Calculated properties

Task: estimate the r²SCAN+rVV10 result for a-Al20B20O60 (remark: a learned potential made the glass).
Answer: mass density ρm 2.547 g/cm3, E 86.6 GPa, average cation coordination number 3.85, average nearest-neighbor bond length 1.638 Å and energy of formation ΔEf -2.86 eV atom⁻¹

Q: What does r²SCAN+rVV10 give for amorphous antimony-selenium-sulfur (31 at.% Sb, 56 at.% Se and 13 at.% S) (remark: a learned potential made the glass)?
A: The mass density ρm is 4.883 g/cm3, the E is 19.0 GPa, the average nearest-neighbor bond length is 2.580 Å and the energy of formation ΔEf is -0.113 eV atom⁻¹.

Q: What does DFT-r2SCAN give for cobalt-niobium-boron metallic glass (70 at.% Co, 18 at.% Nb and 12 at.% B) (remark: a learned potential made the glass)?
A: The mass density ρm is 8.605 g/cm3, the mean number of nearest neighbours is 12.2, the average nearest-neighbor bond length is 2.528 Å and the energy of formation ΔEf is 0.0180 eV atom⁻¹.

Task: estimate the r²SCAN+rVV10 result for amorphous Ta80Si20 oxide (remark: a learned potential made the glass).
Answer: mass density ρm 6.618 g/cm3, E 90.1 GPa, average cation coordination number 5.27, average nearest-neighbor bond length 1.899 Å and energy of formation ΔEf -3.00 eV atom⁻¹